| Formula | System | Theory | Remark | ¹¹⁵In quadrupole coupling C_Q (eQV_zz/h) [MHz] |
|---|---|---|---|---|
| a-In–Ga–Zn–O with cation ratio In:Ga:Zn = 3:1:2 | In atom (bonded to 4 O at 2.05 to 2.15 Å), quenched structure 1, no defects | LAK on r2SCAN geometries | such values missed their lab check, which had only other elements; a learned potential made the glass; the sign means little, as η is near 1 | 260 |